| crystal | case | theory | remark | ⁹¹Zr quadrupole coupling constant CQ [MHz] |
|---|---|---|---|---|
| alpha-quartz SiO2 | (Zr_Si + O_i) complex, charge +2, spin 1, about C1 symmetry, nucleus: Zr with 5 O at 1.89 to 2.36 Å, part of the defect, 3.45 Å from the atom with the most spin | r²SCAN on HSE06 geometries | the sign means little, as η is near 1 | 30.9 |